## amorphous silicon magnesium oxide (Si0.8Mg0.2O1.8)
r²SCAN+rVV10 results
remark: a learned potential made the glass
harmonic heat capacity (100 K): 0.268 J/(g K)
harmonic heat capacity (150 K): 0.427 J/(g K)
harmonic heat capacity (200 K): 0.559 J/(g K)
harmonic heat capacity (250 K): 0.668 J/(g K)
harmonic heat capacity (300 K): 0.759 J/(g K)
harmonic heat capacity (400 K): 0.896 J/(g K)

## a-SiMgON (35.5 at.% Si, 5.3 at.% Mg, 24.9 at.% O and 34.3 at.% N)
r²SCAN+rVV10 results
remark: a learned potential made the glass
Cahill-Pohl minimum thermal conductivity at 300 K: 1.4 W/(m K)
Cahill-Pohl minimum thermal conductivity at high temperature: 2.0 W/(m K)
longitudinal speed of sound: 8.55 km/s
transverse speed of sound: 4.95 km/s